Compound; Case; Method; Remark; Si 2p3/2 core-electron binding energy (CEBE) from the adsorbate-free substrate's vacuum level on a scale anchored to one measured line [eV]; Si 2p3/2 binding energy shift relative to the substrate peak [eV]
unpassivated silicon (100) in the p(2×2) tilted-dimer structure; "surface Si atom (bonded to 3 Si, and to S of the adsorbate; 0.3 Å below the adsorbate-free surface's top heavy atom) beside reacted SOCl2 (split into OS (on Si) and 2 × Cl (on Si)), coverage 0.85 per nm²"; HSE06 ΔSCF on r2SCAN+rVV10 geometries; "its lab check passed, but had no case like this; other products may be lower"; 104.73; 0.44